| Formula | Space group | Method | Result |
|---|---|---|---|
| Nd2PdPb | I4/mmm | r2SCAN meta-GGA | density 9.10 g/cm³; energy above competing phases 156 meV/atom; states at Fermi level 0.55 per eV per atom |
| rubidium niobate (RbNbO₃) | P3̄1c, no. 163 | r2SCAN meta-GGA | density 4.60 g/cm³; cohesive energy 5.85 eV/atom |
| CaZrSe3 | P2/m | r2SCAN meta-GGA | energy of formation -1.86 eV/atom |
| ScGaO | P2₁/c, no. 14 | r2SCAN meta-GGA | energy of formation -2.27 eV/atom |